fcc Au (100)/cubic SrTe (100) stack, coincidence cell 2
functional: r2SCAN+rVV10 with HSE06 band edges
remark: this method failed a lab check: a barrier's change between two metals on one substrate
Schottky barrier height for electrons: 0.785 eV
Schottky barrier height for holes: 1.41 eV

AlB2-type YSi<sub>2</sub> (11-20)/cubic Ge (111) stack
functional: r2SCAN+rVV10 with HSE06 band edges
remark: this method failed a lab check: a barrier's change between two metals on one substrate
Schottky barrier height for electrons: 0.776 eV
Schottky barrier height for holes: -0.105 eV

Fm-3m VH2(111) on P312 SrGeTeO6(0001)
functional: r2SCAN+rVV10 with HSE06 band edges
remark: this method failed a lab check: a barrier's change between two metals on one substrate
Schottky barrier height for electrons: 3.85 eV
Schottky barrier height for holes: 1.40 eV

Pnma Pt2Ge3(100) on P63/mmc LiO(0001)
functional: r2SCAN+rVV10 with HSE06 band edges
remark: this method failed a lab check: a barrier's change between two metals on one substrate
Schottky barrier height for electrons: 3.11 eV
Schottky barrier height for holes: 1.25 eV